L12 Pd3Au; PBEsol; volume: 15.1 Å³ per atom
ordered In0.5Ga0.5N (P3m1, trigonal), C_N (site 2 of 6), 1 out of 18; PBE; substitution energy: 3.04 eV
orthorhombic lanthanum gallium oxide; PBEsol; lattice constant a: 5.501 Å; lattice constant b: 7.772 Å; lattice constant c: 5.504 Å; density: 7.244 g/cm³; mean distance to the nearest neighbour: 2.064 Å; shortest distance between two atoms: 1.980 Å [expt.: a = 3.875 Å (perovskite, on the paper's own axes), density = 7.208 g/cm³ (perovskite, from unit-cell volume)]
CoTiO3 (R-3), (0001) surface, 9.3 Å film; PBE; largest spin moment on one atom: 2.486 μB